First-principles data

adsorbed C2H6 on Hf/N-terminated HfN(100) was studied in detailed balance with unit sticking on r2SCAN+rVV10//rev-vdW-DF2 (remark: the same calculation in rev-vdW-DF2 missed its lab check on binding energies; the program warned about an electronic state), where its log10(kd/s⁻¹) for desorption at 200 °C equals 10.8, its log10(kd/s⁻¹) for desorption at 300 °C equals 11.3 and its log10(kd/s⁻¹) for desorption at 400 °C equals 11.7. individual V atom on a free-standing 1H-WSe2 membrane with a single-atom W vacancy was studied in HSE06+rVV10 on r2SCAN+rVV10 geometries (remark: not checked against measurements; a trap on the path costs more to leave; from below, a trap on the path costs more to leave; leaving the opening costs more), where its permeation barrier through the sheet from the upper side, relative to the adsorption site where the atom lands equals 0.03 eV and its penetration barrier from below, relative to the landing site equals 0.03 eV. Within ωB97M-V//ωB97X-D3(BJ), the H-loss channel forming SnBr3⁻ in DEA to gaseous SnHBr3 (remark: not checked against measurements) is found to have a minimum energy thermochemically required for the reaction at 0 K of -1.19 eV. The reaction Cl* + H* → HCl(g) (recombinative desorption; both atoms leave one Ge atom) with both atoms from the first of two neighbouring top atoms that aren't dimerised (GeH-Cl and GeH-H) on otherwise H-passivated Ge(001) 2×1 strained −3.0% in plane (surface supercell of 2.41 nm²) was studied in ωB97M-V//r2SCAN+rVV10 (remark: r2SCAN+rVV10 missed its lab check on barriers), where its activation barrier equals 2.16 eV and its ΔE‡_rev (adsorbed products) equals 0.81 eV. The point defect C_i in HfSiO4 (I4_1/amd) was studied in G0W0 from r2SCAN + r2SCAN relaxation energies (remark: a lower state may be missing; an unsure finite-size correction; the host's gap may be too narrow; not converged with the cell's size; not checked against measurements), where its transition level (4+/2+) above Ev equals 3.45 eV. Within rev-vdW-DF2, substitutional Zn at the Mo site 2.4 Å below the Si-terminated (10-11) surface of hexagonal MoSi2 (remark: this method missed its lab check on pure metals; metastable, as a structure with a displaced host atom lies lower) is found to have a substitution energy E_sub (Zn on the Mo site, elemental solid reference states) of 2.71 eV and a solute segregation energy (zero at the corresponding site 4.6 Å deep, negative where this site is more stable) of -0.61 eV. Within BEEF-vdW on rescaled rev-vdW-DF2 geometries, inward diffusion of H at the Al/Ir-terminated IrAl(110) surface (2.0 H atoms/nm², from its most stable site up to 2.15 Å deep to that 2.15 to 4.3 Å deep) (remark: not checked against measurements) is found to have an overall activation energy (no ZPE) of 0.75 eV. the CF3C(O)CF2 + F⁺ + 2e⁻ channel in the electron ionization of gas-phase (CF3)2CO (parent molecule: hexafluoroacetone) was studied in PBE0-D3(BJ)//ωB97X-D3(BJ), where its minimum energy thermochemically required for the reaction at 0 K equals 21.92 eV. Within LAK on r2SCAN geometries, an O atom (neighbours Ga at 1.85 Å (which has 4 O), In at 2.09 Å (4 O), In at 2.39 Å (6 O); 3.19 Å from the defect) at an O vacancy (charge +1; the missing O was bonded to 3 In; nearest metals In at 2.0 Å, In at 2.3 Å, In at 2.4 Å, Ga at 3.3 Å and Ga at 3.7 Å) in low-density non-crystalline InGaZnO4 (mass density 4.75 g/cm³) (remark: not checked against measurements; a learned potential made the glass; this form is never the stable one in HSE06) is found to have an A_iso(¹⁷O) of -51.3 MHz, an oxygen-17 principal hyperfine parameter A of smallest magnitude of -34.9 MHz, an intermediate-magnitude principal component of the oxygen-17 hyperfine interaction of -35.8 MHz and a ¹⁷O HFC tensor principal value of greatest magnitude of -83.4 MHz. An O atom (bonded to 3 In and 1 Zn; 3.08 Å from the defect) at an O vacancy (charge +2; the missing O was bonded to 2 In and 2 Zn; nearest metals Zn at 2.5 Å, Zn at 2.5 Å, In at 2.5 Å, In at 3.0 Å and Zn at 3.1 Å) in amorphous indium gallium zinc oxide with an atomic ratio of In:Ga:Zn = 2:1:3 was studied in LAK on r2SCAN geometries (remark: such values missed their lab check; a learned potential made the glass), where its C_Q (e²qQ/h) of ¹⁷O equals 3.56 MHz. *CH2CHNCH2 → *CH2CNCH2 + *H on NiSi2(111) (Si-terminated) was studied in harmonic transition-state theory on optB88-vdW//rev-vdW-DF2 (remark: the same calculation in rev-vdW-DF2 missed its lab check on barriers), where its log₁₀ of the forward rate constant kf (s⁻¹) at 200 °C equals -0.1, its log₁₀ of the forward rate constant kf (s⁻¹) at 300 °C equals 2.3, its log₁₀ of the forward rate constant kf (s⁻¹) at 400 °C equals 4.0, its log10(k_rev/s⁻¹) at 300 °C, per site at unit coverages equals 7.1 and its base-10 logarithm of the reactive sticking coefficient at 300 °C equals -0.1. Within scalar-relativistic r2SCAN, a pair of neutral N and Ca atoms in vacuum (Ca → N (at rest), vs. E_lab, classical scattering on the repulsive part of V(r), lowest state found) (remark: not checked against measurements; the basis may hold a barely bound electron too tightly) is found to have a Sn(E = 1158 eV) of 521 eV Å², a Sn(E = 3861 eV) of 758 eV Å² and a Sn(E = 11584 eV) of 897 eV Å². Within r2SCAN+rVV10//rev-vdW-DF2, SiHBr3 adsorbed on the Si-terminated (112) surface of tetragonal WSi2 (remark: the same calculation in rev-vdW-DF2 missed its lab check) is found to have an adsorption energy ΔE_ads (exothermic negative) of -0.52 eV and an E_form (ref. HBr(g), SiH4(g), H2(g)) of -2.93 eV. Within r2SCAN on HSE06 geometries, interstitial C in alpha-Al2O3 (R-3c) (charge +1, spin 1/2, about C1 symmetry, nucleus: Al with 6 O at 1.82 to 2.11 Å, 2.77 Å from the atom with the most spin) (remark: this charge is never the stable one) is found to have a ²⁷Al CQ of 5.02 MHz and a site spin magnetisation (Voronoi-cell integration) of 0.007 electrons. The reaction [C4H9S]* + Hf(NMe2)4 → NMe2* + [C4H9S]Hf(NMe2)3 (Hf(NMe2)4 = tetrakis(dimethylamido)hafnium) at a full inhibitor layer of butanethiol (bound by BuSH → C4H9S* + ½ H2; 5.6 per nm²), less one molecule per cell, on TiN (100), bare (1.78 nm² surface unit cell, gas-phase pressure of 10 Pa) was studied in transition-state theory on optB88-vdW//r2SCAN+rVV10 (remark: not checked against measurements; from a constrained structure, not a true saddle; its electronic state is in doubt; the reference layer relaxed to a lower form; with estimated vibrations), where its Arrhenius activation energy of the reaction from the adsorbed state at 250 °C equals 3.41 eV and its base-10 logarithm of the unimolecular rate constant from the adsorbed state in s⁻¹ at 250 °C equals -25.0. Within transition-state theory on optB88-vdW//r2SCAN+rVV10, bis(cyclopentadienyl)ruthenium adsorbed on bare Cu(111) (0.88 nm² cell, gas at 10 Pa) (remark: not checked against measurements) is found to have a base-10 logarithm of the equilibrium fractional coverage of the intact adsorbate at 250 °C, without reactions of -6.1. the gas-phase reaction MgCp2(NMe3) → MgCp2 + NMe3 was studied in ωB97M(2)//PBE0-D3(BJ) (remark: not checked against measurements), where its bond dissociation enthalpy at 298 K equals 20.0 kJ/mol. F on O's site in amorphous In-Zn oxide (In:Zn = 1:5) (mean over 3 sites with 2 In + 1 Zn around the defect's anion, Fermi level at the conduction band minimum, against ½F2 and ½O2) was studied in HSE06 hybrid DFT (remark: a learned potential made the glass; not checked against measurements), where its E_f (q = +1) equals -1.55 eV. The band of the symmetric C-H stretch of CH3 bonded to N (4 modes per cell) at the reacting site after the step O-H* + SiMe2(NMe2)2 → O-SiMe(NMe2)2* + CH4 on (101) surface of α-cristobalite SiO2 with 4.9 Q³ silanols/nm² (simulation cell of 1.6 nm²) was studied in GGA-PBEsol (remark: the product may have lower forms), where its average length of the stretching bonds equals 1.109 Å. the gas-phase dissociative electron attachment e⁻ + InMe2(NMe2) → InMe(NMe2) + CH3⁻ was studied in PBE0-D3(BJ)//ωB97X-D3(BJ) (remark: not checked against measurements), where its minimum energy thermochemically required for the reaction at 0 K equals 2.71 eV. The reaction [C6H6N]* + Ru(tmm)(CO)3 → [C6H6N]Ru(tmm)(CO)2* + CO (Ru(tmm)(CO)3 = tricarbonyl(trimethylenemethane)ruthenium) at a full inhibitor layer of aniline (bound by aniline + OH* → C6H6N* + H2O; 2.3 per nm²), less one molecule per cell, on hydroxylated m-ZrO2(-111) surface (4.5 bridging OH/nm²) (supercell area of 1.33 nm²) was studied in ωB97M-V//r2SCAN+rVV10 (remark: not checked against measurements; the separated products may be too high), where its reaction energy between isolated reactants and isolated products equals 0.49 eV. H_i–V_Zn in wurtzite ZnO (P6_3mc) (charge -1, Cs symmetry, local vibrational mode: the 3rd highest of 5 found about its light atoms, a bend or wag of H across its bond to O) was studied in RPBE at r2SCAN's lattice (remark: further local modes may be missing), where its ω_harm equals 874 cm⁻¹. the surface reaction RhCl(PF3)_ads → RhCl_ads + PF3_ads over Rh(111) was studied in harmonic transition-state theory on rev-vdW-DF2 (remark: this method missed its lab check on barriers), where its log₁₀ of the forward rate constant kf (s⁻¹) at 200 °C equals 8.0, its log₁₀ of the forward rate constant kf (s⁻¹) at 300 °C equals 8.9, its log₁₀ of the forward rate constant kf (s⁻¹) at 400 °C equals 9.5 and its log10(k_rev/s⁻¹) at 300 °C, per site at unit coverages equals 10.5. dissociative ionization of gaseous HfCl4(C2H4) to HfCl4⁺ + C2H4 + 2e⁻ by electron impact was studied in r2SCAN-D4//ωB97X-D3(BJ) (remark: not checked against measurements), where its minimum energy thermochemically required for the reaction at 0 K equals 11.37 eV.